interstitial H near the HfO₂/InAs(001) interface, the InAs being In-terminated, 1.3 Å into the InAs from interface 1, the upper cation-terminated (001) face of InAs against HfO2, bonded to 1 O at charge +1, bonded to 1 O at charge -1
functional: TASK
remark: one site in one model; shallow levels aren't counted; its depth differs with its charge
charge state stable throughout the band gap of InAs: 1 e